Computed values

1. CsCl-type ruthenium monosilicide (Pm-3m, No. 221): SCAN (remark: doubtful) DOS within ~0.2 eV of EF 0.106 states/eV per atom